DFT results

transition-state theory on optB88-vdW//r2SCAN+rVV10 (no better than guessing on published processes) gives the initial uptake of HfCl4 after the inhibitor pyridine (100 Pa; a layer with a one-molecule gap in each cell wherever it stays) on pristine Cu(111) against AlN(0001) whose top-layer Al atoms carry NH2 (75%) or NH3 (25%) (gas-phase precursor at a pressure of 10 Pa) (remark: r2SCAN+rVV10 missed its lab check on sticking probabilities; first steps on ideal surfaces, not a film's selectivity; the limits are for a further step that takes 1 s or no time; this approach missed its lab check on selectivity; uptake on Cu(111) is rough) a lower bound on the orders of magnitude by which uptake is faster on Cu(111) than on AlN at 150 °C of -8.0, a lower bound on the orders of magnitude by which uptake is faster on Cu(111) than on AlN at 250 °C of -9.3, a lower bound on the orders of magnitude by which uptake is faster on Cu(111) than on AlN at 350 °C of -9.6, an upper bound on log10 of the uptake-rate ratio, Cu(111) to AlN, at 150 °C of 0.0, an upper bound on log10 of the uptake-rate ratio, Cu(111) to AlN, at 250 °C of 0.3 and an upper bound on log10 of the uptake-rate ratio, Cu(111) to AlN, at 350 °C of 0.9.